* Si in place of one Ti atom 3.8 Å below the Si/Ti-terminated Ti5Si3(0001) surface: RPBE on rescaled rev-vdW-DF2 geometries (remark: the same calculation in rev-vdW-DF2 missed its lab check on pure metals) formation energy of substitutional Si on the Ti site (referenced to the elemental solids) 1.63 eV
* O-doped Ru(0001) (one substitutional dopant, site 4.2 Å below the surface), O displaced from the lattice site after relaxation: rev-vdW-DF2 (remark: this method missed its lab check on pure metals) energy to replace one ruthenium atom with oxygen, using gaseous H2O minus H2 as the source and solid ruthenium as the sink 3.78 eV
* platinum replacing one ruthenium atom in the topmost atomic plane of the aluminum/ruthenium-terminated (110) surface of RuAl: BEEF-vdW on rescaled rev-vdW-DF2 geometries (remark: the same calculation in rev-vdW-DF2 missed its lab check on pure metals) formation energy of substitutional Pt on the Ru site (referenced to the elemental solids) -1.57 eV, energy of segregation from the corresponding site 4.2 Å deep to this site (negative if favorable) -0.37 eV
* Ta in place of one Ir atom 2.2 Å below the Ir(111) surface: BEEF-vdW on rescaled rev-vdW-DF2 geometries (remark: the same calculation in rev-vdW-DF2 missed its lab check on pure metals) formation energy of substitutional Ta on the Ir site (referenced to the elemental solids) -2.84 eV, energy of segregation from the corresponding site 4.4 Å deep to this site (negative if favorable) -0.62 eV
* Al in place of one Ti atom 1.3 Å below the Al-terminated Al3Ti(110) surface: RPBE on rescaled rev-vdW-DF2 geometries (remark: the same calculation in rev-vdW-DF2 missed its lab check on pure metals) formation energy of substitutional Al on the Ti site (referenced to the elemental solids) 1.66 eV, energy of segregation from the corresponding site 4.0 Å deep to this site (negative if favorable) 0.03 eV
* Si-terminated tetragonal WSi2(112) with one W atom 1.2 Å below the surface replaced by Pt: RPBE on rescaled rev-vdW-DF2 geometries (remark: the same calculation in rev-vdW-DF2 missed its lab check on pure metals) formation energy of substitutional Pt on the W site (referenced to the elemental solids) -0.03 eV, energy of segregation from the corresponding site 5.1 Å deep to this site (negative if favorable) -1.00 eV
* Ta in place of one Si atom 0.6 Å below the Si-terminated hexagonal MoSi2(10-11) surface: RPBE on rescaled rev-vdW-DF2 geometries (remark: the same calculation in rev-vdW-DF2 missed its lab check on pure metals) formation energy of substitutional Ta on the Si site (referenced to the elemental solids) 0.98 eV, energy of segregation from the corresponding site 4.5 Å deep to this site (negative if favorable) -0.72 eV
* Cl in place of one Mo atom 0.7 Å below the Mo(111) surface, Cl relaxes off the site: BEEF-vdW on rescaled rev-vdW-DF2 geometries (remark: the same calculation in rev-vdW-DF2 missed its lab check on pure metals) substitution energy of Cl for Mo (Cl referenced to gas-phase HCl minus ½ H2, Mo to solid Mo) -0.75 eV, energy of segregation from the corresponding site 5.2 Å deep to this site (negative if favorable) -5.05 eV
* Si-terminated CoSi2(111) surface with one Si atom at 6.1 Å depth replaced by Cl: BEEF-vdW on rescaled rev-vdW-DF2 geometries (remark: the same calculation in rev-vdW-DF2 missed its lab check on pure metals; the thin clean slab is slightly more stable with its upper planes slid) substitution energy of Cl for Si (Cl referenced to gas-phase HCl minus ½ H2, Si to solid Si) 3.33 eV
* single Ru-for-Ti substitution 4.7 Å under the terminating Si plane of C54 TiSi2(111), crystal axes a, b, c in order of increasing length: BEEF-vdW on rescaled rev-vdW-DF2 geometries (remark: the same calculation in rev-vdW-DF2 missed its lab check on pure metals; the clean surface is partly reconstructed) formation energy of substitutional Ru on the Ti site (referenced to the elemental solids) 0.59 eV
* Sb-doped Nb(110) (one substitutional dopant, site 4.6 Å below the surface): r2SCAN+rVV10 on rescaled rev-vdW-DF2 geometries (remark: the same calculation in rev-vdW-DF2 missed its lab check on pure metals) ΔE_sub (Sb from SbH3(g) − 3/2 H2(g), Nb to Nb(s)) -2.53 eV
* Ni in place of one Si atom 4.9 Å below the Ni/Si-terminated NiSi(111) surface, axes b < a < c: r2SCAN+rVV10 on rescaled rev-vdW-DF2 geometries (remark: the same calculation in rev-vdW-DF2 missed its lab check on pure metals) substitution energy relative to bulk Si and ferromagnetic bulk Ni 1.58 eV